Ga3Ni2Li3 [R-3m, #166] was studied in r2SCAN meta-GGA, where its rigidity modulus equals 48.2 GPa and its Young modulus equals 120 GPa. Within r2SCAN meta-GGA, Pt4BaP6 [C2/c, #15] is found to have a rigidity modulus of 80 GPa and a Young modulus of 204 GPa. Within r2SCAN meta-GGA, Nb3Fe3Al2 [R-3m] is found to have a rigidity modulus of 82 GPa and a Young modulus of 211 GPa. Cs2K2Ge4Ta2O15 [C2, #5] was studied in r2SCAN meta-GGA, where its rigidity modulus equals 25 GPa and its Young modulus equals 64 GPa.